DFT results

## Ni8Cu (I4/mmm)
SOGGA results
remark: doubtful: it includes the strain energy of another functional's geometry
formation energy: 0.03 eV/atom

## Sc5SiSe3S (Cm)
DFT-PBEsol results
formation energy: -1.60 eV/atom

## Ta₂Te₃ (P2₁/m)
rVV10 results
formation energy: -0.19 eV/atom

## Sr3MgIn (Cmcm)
SevenNet-l3i5 (machine-learned potential) results
formation energy: -0.20 eV/atom

## CuC₃NH₄I (P1̄), free-standing 2D crystal, 1 monolayer
PET-MAD-S 1.6+D3(BJ) (machine-learned potential) results
formation energy: -0.13 eV/atom

## MgNi₆As₂P₂ (Amm2)
MACE-MPA-0 (machine-learned potential) results
formation energy: -0.43 eV/atom

## Sr₂VN₃ (C2/c)
MACE-MPA-0 (machine-learned potential) results
formation energy: -1.16 eV/atom

## La₂Ta₂O₅Se₂ (I4/mmm)
SOGGA results
remark: doubtful: it includes the strain energy of another functional's geometry
formation energy: -2.60 eV/atom